DFT results

When an In atom (neighbours O at 2.04, 2.10, 2.11 and 2.14 Å; nearest metal Ga at 3.38 Å; 4.35 Å from the defect) at an O vacancy (charge +1; the missing O was bonded to 2 In and 1 Ga; nearest metals In at 2.0 Å, Ga at 2.0 Å, In at 2.0 Å, In at 3.5 Å and In at 3.9 Å) in amorphous ternary oxide containing indium and gallium in a mole ratio of 2 to 1 is calculated with HSE06 on r2SCAN geometries (remark: a learned potential made the glass; the structure isn't a minimum in HSE06; it may ionize in a larger cell; this form is never the stable one in HSE06), the s-orbital spin population in the atom's PAW sphere is 0.004 electrons, the n_p↑ − n_p↓ within the atomic PAW sphere is 0.001 electrons and the local d spin magnetization in the PAW sphere is 0.000 electrons.
When an O atom (neighbours Ga at 1.84 Å (which has 4 O), Ga at 1.85 Å (4 O), Ga at 2.14 Å (3 O); 3.83 Å from the defect) at an O vacancy holding one H (charge 0; as H on metal; the missing O was bonded to 2 Ga and 1 Zn; nearest metals Ga at 1.8 Å, Zn at 2.0 Å, Ga at 2.4 Å, Ga at 2.6 Å and Zn at 3.2 Å) in amorphous ternary oxide containing gallium and zinc in a mole ratio of 2 to 1 is calculated with r2SCAN (remark: a learned potential made the glass; it may ionize in a larger cell; this form is never the stable one in HSE06), the s-orbital spin population in the atom's PAW sphere is 0.011 electrons and the n_p↑ − n_p↓ within the atomic PAW sphere is 0.038 electrons.